{"formula": "the aqueous cleavage of the Si-C bond of Si(OH)3-C2H5 (a cluster model of a low-k film, as made or after a plasma) by OH⁻", "case": "3 further explicit waters, etchant at 1 mol/L, associative path", "xc": "ωB97M-V/C-PCM//B3LYP-D4", "remark": "this method missed its lab check; the change with temperature is unreliable", "log10 of the pseudo-first-order Eyring rate constant per bond in s⁻¹ at 80 °C and 1 mol/L etchant": -7.9}
{"formula": "cubic yttrium oxide", "sg": "Ia-3", "case": "Ni substituting for Y, energetically preferred configuration in each charge state", "xc": "DD-r2SCAN", "remark": "not checked against measurements", "E(0/1-) - E_VBM [eV]": 1.75, "pressure coefficient of the (0/-1) transition level relative to the valence band maximum [meV/GPa]": 38, "pressure dependence of the (0/-1) level depth below E_C, d(E_C − E_T)/dP [meV/GPa]": -8}
{"formula": "Σ5 (210)[001] symmetric tilt grain boundary in rock-salt HfN", "xc": "DFT-PBEsol", "remark": "not checked against measurements", "interfacial work of separation [J m⁻²]": 2.94}
{"formula": "Cu2O(100) with 5.6×10¹⁴ cm⁻² bridging OH (copper native oxide model)", "case": "reaction RuCp2 → C10H9Ru* + H* (by C-H scission; RuCp2 = bis(cyclopentadienyl)ruthenium), supercell area of 1.43 nm²", "xc": "HSE06-D3(BJ)//r2SCAN+rVV10", "remark": "r2SCAN+rVV10 missed its lab check on barriers; a higher saddle may lie on the way", "activation barrier from the adsorbed state [eV]": 1.92, "transition-state energy relative to the separated reactants [eV]": 0.98}
{"formula": "hydroxylated MgO(111), with 13.1 bridging OH per nm²", "case": "band of the symmetric Si-C stretch of CH3 bonded to Si (one mode per cell) at the reacting site after the step O-H* + SiMe3(NMe2) → O-SiMe3* + HNMe2, simulation cell of 0.9 nm²", "xc": "r2SCAN+rVV10", "remark": "such values missed their lab check in r2SCAN+rVV10; the product may have lower forms", "vibrational frequency in the harmonic approximation [cm^-1]": 617, "harmonic frequency with H replaced by D [cm^-1]": 553}
{"formula": "4-layer stack of H-MoTe2 in AbA CaC AcA CbC stacking", "case": "stacking notation starts at the bottom, capitals mark anions", "xc": "HSE06 on r2SCAN+rVV10 geometries", "remark": "not checked against measurements", "calculated VBM–CBM gap [eV]": 1.34}
{"formula": "gas-phase ion-pair formation e⁻ + MoOCl(NMe2) → MoOCl⁻ + NMe2⁺ + e⁻", "xc": "PBE0-D3(BJ)//ωB97X-D3(BJ)", "remark": "not checked against measurements; a ground state's spin is unsure; the ion is taken intact, though it has a lower isomer", "thermodynamic threshold (T = 0 K) [eV]": 10.67}
{"formula": "amorphous InGaZnO4 of low density (5.53 g/cm³)", "case": "O atom (bonded to 3 In and 1 Zn; 2.97 Å from the defect) at an O vacancy (charge 0; the missing O was bonded to 1 In, 1 Ga and 1 Zn; nearest metals Ga at 1.6 Å, In at 1.8 Å, Zn at 1.9 Å, Zn at 3.1 Å and Zn at 3.1 Å)", "xc": "DFT (r2SCAN)", "remark": "not checked against measurements; a learned potential made the glass; includes a lasting rearrangement of the glass; with the core hole its sign may differ", "O 1s binding energy shift in the initial-state approximation, relative to the O mean in the pristine film [eV]": -0.21, "change in the atom's initial-state O 1s binding energy on introducing the defect [eV]": -0.15}